DFT results

Cd3SbBr3 (space group Pm) by SCAN (remark: doubtful: it includes the strain energy of another functional's geometry) -> formation energy -0.72 eV per atom
cubic perovskite CsZnF3 by GGA-PBEsol -> formation energy -2.50 eV per atom
Sc3PBi2 (space group P-3m1, trigonal) by HSE06 hybrid DFT (remark: doubtful: it includes the strain energy of another functional's geometry) -> formation energy -1.09 eV per atom
ZnPtSn (space group F-43m) by RPA@r2SCAN -> formation energy -0.50 eV per atom
CdIn7 (space group Fm-3m, cubic) by TPSS -> formation energy 0.01 eV per atom
LaNiO6Br (space group P312) by BLYP (remark: not the ground state; doubtful) -> formation energy -1.11 eV per atom
Be4MgTe5 (space group I-4m2, tetragonal) by WC (remark: doubtful: it includes the strain energy of another functional's geometry) -> formation energy -0.42 eV per atom
SrCuF4 (space group I4_1/a, tetragonal) by SevenNet-l3i5 (machine-learned potential) -> formation energy -2.72 eV per atom
YPd5Se (space group P4/mmm, tetragonal) by MACE-MPA-0 (machine-learned potential) -> formation energy -0.60 eV per atom
Ir2PbGa2 (space group P6_3/mmc, hexagonal) by r2SCAN+rVV10 -> formation energy -0.15 eV per atom
TaTiW2 (space group P4_2/mmc, tetragonal) by TPSS (remark: doubtful: it includes the strain energy of another functional's geometry) -> formation energy 0.02 eV per atom
InGaSTe (space group P3m1) by DFT-LDA (remark: doubtful: it includes the strain energy of another functional's geometry) -> formation energy -0.40 eV per atom
WRh3 (space group I4/mmm, tetragonal) by vdW-DF-cx -> formation energy -0.24 eV per atom
Pt2Ge (space group P6_3/mmc, hexagonal) by HSE06 hybrid DFT (remark: doubtful: it includes the strain energy of another functional's geometry) -> formation energy -0.38 eV per atom
VCrFe (space group P4/nmm, tetragonal) by GGA-PBEsol -> formation energy -0.11 eV per atom
NaHg2GaS4 (space group P1, triclinic) by PET-OMat-S (machine-learned potential) -> formation energy -0.52 eV per atom